Simulation summary

Within r²SCAN, NaCaPd6 (P4/mmm, #123) is found to have a shear modulus of 35 GPa and an E of 96 GPa.
Within r²SCAN, pyrite CuS2 is found to have a shear modulus of 37 GPa and an E of 98 GPa.
Within r2SCAN+rVV10, GeNbSe (C2/m) is found to have a shear modulus of 74 GPa and an E of 184 GPa.
Within r2SCAN+rVV10, MgIrAl2 (P4/mmm) is found to have a shear modulus of 45 GPa and an E of 118 GPa.
Within r²SCAN, NiGa4N5 (P-4m2, #115) is found to have a shear modulus of 97 GPa and an E of 249 GPa.
ScZr2TaSnC3 (P63mc) was studied in r²SCAN, where its shear modulus equals 116 GPa and its E equals 283 GPa.
W3MoC4 (P-6m2) was studied in r²SCAN, where its shear modulus equals 286 GPa and its E equals 691 GPa.
NaZn13-type BaCu13 was studied in r²SCAN, where its shear modulus equals 43 GPa and its E equals 115 GPa.
CaZn2MnN16H32Cl8 (P2/m, #10) was studied in r2SCAN+rVV10, where its shear modulus equals 13 GPa and its E equals 35 GPa.
Within r²SCAN, ZrMnGe (Pnma, #62) is found to have a shear modulus of 85 GPa and an E of 207 GPa.
alpha-BiFeO3 was studied in r2SCAN+U, where its shear modulus equals 45 GPa and its E equals 118 GPa.
Within r²SCAN, LaCo2B2 (I4/mmm) is found to have a shear modulus of 88 GPa and an E of 219 GPa.